DFT results

| compound | symmetry | theory | result |
|---|---|---|---|
| BaTi2O5 | C2 | at 0 K, r2SCAN | largest linear electro-optic coefficient at constant strain 13.26 pm/V; maximum clamped electro-optic figure of merit n³r 143.2 pm/V; n³r^S/ε in the optimum orientation (ε ∥ applied field) 3.98 pm/V |
| rhombohedral CsPbF3 | - | at 0 K, r2SCAN | largest linear electro-optic coefficient at constant strain 9.32 pm/V; clamped (n³r)_max 43.3 pm/V; largest clamped electro-optic figure of merit n³r/ε with ε along the field 3.17 pm/V |
| RaBaN2H2 | I41md, no. 109 | at 0 K, r2SCAN | largest linear electro-optic coefficient at constant strain 13.35 pm/V; largest clamped electro-optic figure of merit n³r/ε with ε along the field 6.19 pm/V; clamped (n³r)_max 126.4 pm/V |
| BaIBr | R3m, no. 160 | at 0 K, r2SCAN+rVV10 | largest linear electro-optic coefficient at constant strain 5.86 pm/V; maximum clamped electro-optic figure of merit n³r 33.6 pm/V; n³r^S/ε in the optimum orientation (ε ∥ applied field) 5.76 pm/V |
| RbLiGe2I6 | R3, no. 146 | at 0 K, r2SCAN | largest linear electro-optic coefficient at constant strain 27.85 pm/V; maximum clamped electro-optic figure of merit n³r 263.4 pm/V; n³r^S/ε in the optimum orientation (ε ∥ applied field) 26.86 pm/V |
| Ag2Nb4O11 | R3c, no. 161 | at 0 K, r2SCAN | largest linear electro-optic coefficient at constant strain 49.91 pm/V; maximum clamped electro-optic figure of merit n³r 763.9 pm/V; n³r^S/ε in the optimum orientation (ε ∥ applied field) 12.00 pm/V |
| KTaSiO5 | P41, no. 76 | at 0 K, r2SCAN | largest linear electro-optic coefficient at constant strain 5.27 pm/V; largest clamped electro-optic figure of merit n³r/ε with ε along the field 1.76 pm/V; clamped (n³r)_max 31.6 pm/V |
| BaTeO3 | R3m, no. 160 | at 0 K, r2SCAN | largest linear electro-optic coefficient at constant strain 10.24 pm/V; clamped (n³r)_max 96.6 pm/V; largest clamped electro-optic figure of merit n³r/ε with ε along the field 7.13 pm/V |
| Li3NbO4 | C2, no. 5 | at 0 K, r2SCAN | largest linear electro-optic coefficient at constant strain 75.21 pm/V; clamped (n³r)_max 684.2 pm/V; largest clamped electro-optic figure of merit n³r/ε with ε along the field 6.76 pm/V |
| InAlSe3 | R3m, no. 160 | at 0 K, r2SCAN+rVV10 | largest linear electro-optic coefficient at constant strain 6.74 pm/V; maximum clamped electro-optic figure of merit n³r 98.5 pm/V; n³r^S/ε in the optimum orientation (ε ∥ applied field) 13.57 pm/V |
| KAsH2 | Imm2, no. 44 | at 0 K, r2SCAN | largest linear electro-optic coefficient at constant strain 2.86 pm/V; maximum clamped electro-optic figure of merit n³r 16.5 pm/V; n³r^S/ε in the optimum orientation (ε ∥ applied field) 2.77 pm/V |
| Zn2In(BO3)Br2 | R3, no. 146 | at 0 K, r2SCAN | largest linear electro-optic coefficient at constant strain 24.07 pm/V; clamped (n³r)_max 138.1 pm/V; largest clamped electro-optic figure of merit n³r/ε with ε along the field 12.26 pm/V |